Simulation summary

Q: What does Boltzmann equation in r2SCAN give for Sr4RuO6 in R-3c?
A: The relative coherence contribution to the lattice thermal conductivity at 300 K (BTE, r2SCAN) is 11.00 % and the ⟨Γ/ω⟩ (phonon BTE, r2SCAN, 300 K) is 2.10 %.

Task: estimate the r2SCAN result for VO2(B) in C2/m.
Answer: width of the photon-energy range with indefinite permittivity 0.08 eV, C* (CIE L*C*h) 13, L* 46, color coordinate a* 12, CIELAB yellow-blue coordinate b* -5 and lowest principal plasma energy 0.66 eV